First-principles data

InGaS3 (Cmc21, #36) by rev-vdW-DF2 → median optical transition energy 5.243 eV